Calculated properties

At the PBEsol ΔSCF on r2SCAN+rVV10 geometries level, a surface W atom (bonded to H and 10 W, and to Si of the adsorbate; level with the adsorbate-free surface's top heavy atom; one of 3 alike) beside intact adsorbed SiH3(NiPr2) on bare W(110) slab (at a coverage of 0.88/nm²) (remark: its lab check passed, but had no case like this; partly dissociated, with a bond stretched by over 18%; at best metastable, as a reacted form is lower) shows an E_B(W 4f7/2) (E_F = 0, calibrated to one experimental line) of 31.09 eV and a W 4f7/2 relative binding energy (substrate line set to zero) of -0.30 eV.